{"compound": "gaseous Li(Me-amd)", "system": "Me-amd: N,N'-dimethylacetamidinato", "method": "PBE0-D3(BJ)", "total dipole moment [D]": 2.18, "E_HOMO [eV]": -4.86, "calculated E_LUMO − E_HOMO [eV]": 4.37, "E_ZPVE [kJ mol⁻¹]": 345.1, "standard molar entropy at 298 K [J/(mol K)]": 373, "ω of the strongest IR band (harmonic) [cm^-1]": 1583}
{"compound": "an isolated pair of neutral Sn and Pb atoms", "system": "lowest electronic state found, positive if the Pb end is positive", "method": "scalar-relativistic r2SCAN", "dipole moment at R = 0.9 Å [D]": 0.60, "dipole moment at R = 1 Å [D]": -1.41, "dipole moment at R = 1.1 Å [D]": -0.44, "dipole moment at R = 1.2 Å [D]": -0.02, "dipole moment at R = 1.3 Å [D]": 0.16, "dipole moment at R = 1.4 Å [D]": 0.23}